Simulation summary

Formula & Case & Method & Remark & Result \\
\hline
amorphous HfO2 with 6.7 OH per nm² & reaction O-H* + Hf(NMe2)4 → O-Hf(NMe2)3* + HNMe2 (Hf(NMe2)4 = tetrakis(dimethylamido)hafnium) at a full inhibitor layer of chlorotrimethylsilane (bound by SiMe3Cl + H* → SiC3H9* + HCl; 2.5 per nm²), less one molecule per cell,, 1.19 nm² cell & r²SCAN+rVV10 & not checked against measurements; from a constrained structure, not a true saddle; one patch of a glass that a learned potential made & apparent activation energy relative to the separated reactants -1.21 eV; inhibitor-induced shift in transition-state energy (inhibited minus uninhibited surface, each at its best site) 0.85 eV \\
amorphous Si$_{3}$N$_{4}$ film surface with NH$_{2}$ and NH site densities of 4.3 and 4.3 nm⁻², respectively & reaction N-H* + Ru(EtCp)2 → N-Ru(EtCp)* + EtCpH (Ru(EtCp)2 = bis(ethylcyclopentadienyl)ruthenium) at a full inhibitor layer of benzoic acid (bound by PhCOOH + NH2* → C7H5O2* + NH3; 4.3 per nm²), less one molecule per cell,, lateral cell area: 1.16 nm² & ωB97M-V//r²SCAN+rVV10 & not checked against measurements; from a constrained structure, not a true saddle; its edge-sharing tetrahedra may be unusually reactive; one patch of a glass that a learned potential made; the slab has a lower form & apparent activation energy relative to the separated reactants 4.72 eV; energy barrier with respect to the adsorbed state 5.72 eV; inhibitor-induced shift in transition-state energy (inhibited minus uninhibited surface, each at its best site) 2.73 eV \\
amorphous SiO$_{2}$ film surface with an areal OH density of 4.1/nm² & reaction O-[C2H6ClSi]* + Ru(EtCp)2 → O-Ru(EtCp)* + [C2H6ClSi]EtCp (Ru(EtCp)2 = bis(ethylcyclopentadienyl)ruthenium) at a full inhibitor layer of dichlorodimethylsilane (bound by SiMe2Cl2 + H* → SiC2H6Cl* + HCl; 2.8 per nm²), lateral cell area: 1.45 nm² & r²SCAN+rVV10 & not checked against measurements; from a constrained structure, not a true saddle; one patch of a glass that a learned potential made; the slab has a lower form & apparent activation energy relative to the separated reactants 4.36 eV; energy barrier with respect to the adsorbed state 4.98 eV \\
bare (100) face of TiN & reaction Ru(dmbd)(CO)3 → Ru(CO)3* + dmbd* (Ru(dmbd)(CO)3 = tricarbonyl(2,3-dimethylbutadiene)ruthenium) at a full inhibitor layer of acetic acid (bound by AcOH → C2H3O2* + ½ H2; 5.6 per nm²), lateral cell area: 1.78 nm² & optB88-vdW//r²SCAN+rVV10 & not checked against measurements; from a constrained structure, not a true saddle & apparent activation energy relative to the separated reactants 3.63 eV; inhibitor-induced shift in transition-state energy (inhibited minus uninhibited surface, each at its best site) 4.56 eV \\
amorphous Al2O3 with 7.2 OH per nm² & reaction [C2H2N3]* + Mo(CO)6 → [C2H2N3]Mo(CO)5* + CO at a full inhibitor layer of 1,2,4-triazole (bound by triazole + OH* → C2H2N3* + H2O; 2.7 per nm²), 1.11 nm² cell & HSE06-D3(BJ)//r²SCAN+rVV10 & not checked against measurements; an unconfirmed saddle; one patch of a glass that a learned potential made; the slab has a lower form & apparent activation energy relative to the separated reactants 0.92 eV; energy barrier with respect to the adsorbed state 1.78 eV \\
clean ruthenium (0001) surface & reaction Hf(OtBu)4 → C16H35HfO4* + H* (by C-H scission; Hf(OtBu)4 = tetrakis(tert-butoxo)hafnium) at a full inhibitor layer of acetic acid (bound by AcOH → C2H3O2* + ½ H2; 7.6 per nm²), less one molecule per cell,, lateral cell area: 1.57 nm² & optB88-vdW//r²SCAN+rVV10 & not checked against measurements & apparent activation energy relative to the separated reactants 1.26 eV; energy barrier with respect to the adsorbed state 2.27 eV; inhibitor-induced shift in transition-state energy (inhibited minus uninhibited surface, each at its best site) 2.98 eV; energy of the adsorbed products relative to the separated reactants 0.87 eV \\
clean tungsten (110) surface & reaction [C4H7O]* + Hf(NMe2)4 → NMe2* + [C4H7O]Hf(NMe2)3* (Hf(NMe2)4 = tetrakis(dimethylamido)hafnium) at a full inhibitor layer of butanal (bound by butanal → C4H7O* + ½ H2; 4.0 per nm²), less one molecule per cell,, lateral cell area: 1.48 nm² & optB88-vdW//r²SCAN+rVV10 & not checked against measurements & apparent activation energy relative to the separated reactants 0.41 eV; energy barrier with respect to the adsorbed state 1.71 eV; energy of the adsorbed products relative to the separated reactants -0.89 eV \\
hydroxylated m-ZrO$_{2}$(-111) with 4.5 bridging OH/nm² & reaction O-H* + Hf(NMe2)4 → O-Hf(NMe2)3* + HNMe2 (Hf(NMe2)4 = tetrakis(dimethylamido)hafnium) at a full inhibitor layer of trimethoxy(propyl)silane (bound by Si(nPr)(OMe)3 + H* → SiC5H13O2* + CH4O; 2.3 per nm²), less one molecule per cell,, lateral cell area: 1.33 nm² & optB88-vdW//r²SCAN+rVV10 & not checked against measurements & apparent activation energy relative to the separated reactants -1.91 eV; energy barrier with respect to the adsorbed state 0.28 eV; inhibitor-induced shift in transition-state energy (inhibited minus uninhibited surface, each at its best site) 0.31 eV; energy of the adsorbed products relative to the separated reactants -2.70 eV; reaction energy including product desorption, relative to the separated reactants -2.80 eV \\
clean copper (111) surface & reaction [C2H3O2]* + Hf(NO3)4 → NO3* + [C2H3O2]Hf(NO3)3* at a full inhibitor layer of acetic acid (bound by AcOH → C2H3O2* + ½ H2; 6.7 per nm²), less one molecule per cell,, lateral cell area: 1.48 nm² & r²SCAN+rVV10 & not checked against measurements; from a constrained structure, not a true saddle; the top may be a constrained point on the way into the layer & apparent activation energy relative to the separated reactants -0.60 eV \\
clean molybdenum (110) surface & reaction MoO2Cl2 → MoO2Cl* + Cl* at a full inhibitor layer of butanal (bound by butanal → C4H7O* + ½ H2; 5.9 per nm²), lateral cell area: 1.54 nm² & r²SCAN+rVV10 & not checked against measurements; from a constrained structure, not a true saddle; the inhibitors move aside, over an unknown barrier & apparent activation energy relative to the separated reactants 0.93 eV \\
low-k organosilicate glass (SiCOH) with a 1:1 CH3:Si ratio (Si$_{22}$C$_{22}$O$_{33}$H$_{66}$ supercell) & reaction Si-O + HF → Si-F + H-O of one molecule with one Si-O bond, avg. over 3 typical bond sites & PBE0-D3(BJ) on r²SCAN+rVV10 geometries & barely checked against measurements; the glass is a bond-switching model; probably about 0.2 eV too low, to judge by coupled cluster on molecules; at some sites a higher saddle may lie on the way & energy of the transition state with respect to the separated reactants (free molecule and glass) 1.01 eV; energy barrier relative to the most stable pre-reaction complex at the bond 1.31 eV \\
BPSG oxide with atomic ratios B/Si = 3/14 and P/Si = 2/14 (simulation cell Si$_{28}$B$_{6}$P$_{4}$O$_{75}$) & reaction B-O + HCl → B-Cl + H-O of one molecule with one B-O bond, single representative site, bond length 1.36 Å, bond angle 137° at the leaving O, nearest neighbors 3 O for the attacked B and 1 B and 1 Si for the leaving O & PBE0-D3(BJ) on r²SCAN+rVV10 geometries & barely checked against measurements; the glass is a bond-switching model; probably about 0.2 eV too low, to judge by coupled cluster on molecules; the attacked bond doesn't fully break & energy of the transition state with respect to the separated reactants (free molecule and glass) 1.27 eV; energy barrier relative to the most stable pre-reaction complex at the bond 1.32 eV \\